GGA-PBEsol predicts that a (1 0 0)-oriented surface of iron(III) niobate (FeNbO4) [Cmmm, #65] (slab thickness = 6.5 Å) (remark: not the ground state) has a nearest-neighbor distance averaged over all atoms of 1.868 Å, a film thickness (nucleus to nucleus) of 6.075 Å and a shortest interatomic distance of 1.794 Å.
GGA-PBE gives a neutral Cu monovacancy in Pt-Cu-Al compound Pt2CuAl [P4/mmm, #123] (supercell of 32 atoms) a density of states within about 0.4 eV of the Fermi energy of 0.273 states/eV per atom.
PBE+D3 predicts that an isolated sheet of 1T-tin diselenide (3-layer slab) has an ionisation energy of 6.0 eV.
GGA-PBE gives a neutral H interstitial in Hf3ZrO8 [P1] (36-atom cell, from the pure elements) (remark: doubtful: it includes the strain energy of another functional's geometry) a defect formation energy of 2.5 eV.
rVV10 predicts that N substituting for S (site 4 of 4) in MoSTe [P3m1] (8.33% N) has a cell parameter a of 3.388 Å, a c lattice constant of 26.53 Å, an average distance from the impurity site to the 3 nearest atoms of 2.060 Å and a volume change per atom of -1.173 %.
PET-MAD-S 1.6 (machine-learned potential) predicts that the Pt-Ag-Ir-Au compound PtAgIrAu3 [P4mm, #99] has a volume per atom of 17 A^3/atom.
WC gives the Fe-Pt-Ni-Ag compound Fe3Pt6Ni2Ag [C2/m, #12] a total magnetic moment per atom of 1.1 μB per atom.
HSE06@PBE gives Ba4Ge2Se4TeS3 [Pm, #6] a computed E_g of 2.4 eV.
r2SCAN+D3(BJ) gives an isolated sheet of In2SeS [P-3m1, #164] (layer number N = 1) (remark: doubtful) a CBM depth below vacuum of 4.4 eV.
As measured, B6As (R-3m) has a band gap of 3.2 eV. r2SCAN+D4 gives icosahedral boron arsenide (B6As) a computed E_g of 2.9 eV.
LDA gives a sheet of 1T-TiSe2 [P-3m1] (3 layers) a density of states within about 0.2 eV of the Fermi energy of 0.314 states/eV per atom.
WC predicts that a (1 1 0)-oriented surface of tin disulfide (SnS2) [I-42d, #122] (slab thickness = 9.7 Å) has a surface formation energy of 0.6 J/m2.
PBE+D3(BJ) gives LaY3O4I4 [I4mm] a highest phonon frequency at q = 0 for the cell used in the calculation of 562.1 cm^-1, an enthalpy of mixing ΔH_mix from the P4/nmm end members LaOI and YOI of 10.76 meV atom⁻¹, a Hill-averaged shear modulus G_H of 24.03 GPa, an isotropic Young's modulus in the Voigt–Reuss–Hill (VRH) scheme of 58.60 GPa and a Voigt-Reuss-Hill Poisson ratio ν_VRH of 0.219.
r²SCAN gives the (100) surface of D023-ZrGa3 [I4/mmm] (8.0 Å film) (remark: doubtful: it includes the strain energy of another functional's geometry) a surface formation energy of 1.4 J/m2.
WC gives rock-salt titanium nitride(1 1 0) [Fm-3m, #225] (slab thickness = 9.0 Å) (remark: doubtful: it includes the strain energy of another functional's geometry) a surface formation energy of 2.9 J/m2.
GGA-PBE predicts that the W-Mo-Cu-Al compound WMoCuAl5 [P4/mmm, #123] has a density of states within about 0.4 eV of the Fermi energy of 0.177 states/eV per atom.